Formula & Space group & Case & Theory & Remark & Result & measured \\
\hline
hexagonal LuRe$_6$Sn$_6$ & P6/mmm & - & PBEsol & - & lattice constant a 5.464 Å; lattice constant c 9.276 Å; density 13.88 g/cm³; mean distance to the nearest neighbour 2.809 Å; shortest distance from Lu to its first shell of neighbours 3.155 Å; longest distance from Lu to its first shell of neighbours 3.562 Å & - \\
trigonal MoRuN$_2$ & P3m1 & P = 20 GPa & PET-OMAD-S (machine-learned potential) & - & volume 9.3 Å³ per atom & - \\
monoclinic BiSb & P2$_1$/m & - & MACE-MPA-0 (machine-learned potential) & - & bulk modulus 31 GPa & - \\
orthorhombic Mo$_2$GeSi$_3$ & Amm2 & - & PBE & - & density of states within about 0.2 eV of the Fermi level 0.093 states/eV per atom & - \\
spinel CuCr$_2$Se$_4$ & - & - & PBE & - & density of states within about 0.4 eV of the Fermi level 0.360 states/eV per atom; spin polarisation near the Fermi level 64.68 %; largest spin moment on one atom 2.717 μB & ordered moment = 2.3179 μB (spinel, for Cr, 298 K, B site) \\
Zn2SeTe & P3m1 & -1.2% uniaxial strain along [0001] & PBE & - & hole mass (harmonic mean over directions) 0.236 m_e; energy relative to the unstrained cell 1.133 meV/atom; uniaxial stress, positive in tension -1.055 GPa & - \\
SnGeSe2 & Pmn21 & - & LDA & - & volume 23.7 Å³ per atom & - \\
cubic SrMnO$_3$ & - & P = 4.5 GPa & r2SCAN & - & net moment 0.60 μB per atom & - \\
MnFe2Ni9 & P-3m1 & - & RPBE & - & density of states within about 0.4 eV of the Fermi level 0.770 states/eV per atom; spin polarisation near the Fermi level -43.48 %; largest spin moment on one atom 3.413 μB & - \\
Lu3Pt2NiBi3 & Imm2 & - & LAK & doubtful: it includes the strain energy of another functional's geometry & energy of formation -0.83 eV per atom & - \\
orthorhombic LaSb$_2$ & Cmcm & biaxially strained by +1% in the (001) plane & PBEsol & - & volume 28.7 Å³ per atom & - \\
rhombohedral Pt$_3$Se$_4$S$_2$ & R3 & biaxially strained by -1% in the (0001) plane & PBE & doubtful & density of states within about 0.2 eV of the Fermi level 0.161 states/eV per atom & - \\
Li2FeTe2 & P-4m2 & - & PET-OMat-S (machine-learned potential) & not the ground state & shear modulus (Hill average) 11.60 GPa; Young's modulus (Hill average) 30.08 GPa; elastic constant C11 51.45 GPa; elastic constant C12 10.45 GPa; elastic constant C13 15.98 GPa; elastic constant C33 35.55 GPa & - \\
orthorhombic AlB$_5$P$_6$ & Amm2 & P = 1 GPa & r²SCAN+rVV10 & - & density of states within about 0.4 eV of the Fermi level 0.043 states/eV per atom & - \\
PdTa2S5Se & - & sheet, +3% uniaxial strain along a shortest lattice vector & PW91 & doubtful & work function 5.62 eV & - \\
tetragonal WReO$_6$ & P4/mmm & biaxially strained by -1.5% in the (110) plane & PBE & - & lattice constant a 3.808 Å; lattice constant c 7.517 Å; density 7.103 g/cm³; mean distance to the nearest neighbour 1.887 Å; shortest distance from W to its first shell of neighbours 1.898 Å; longest distance from W to its first shell of neighbours 1.904 Å & - \\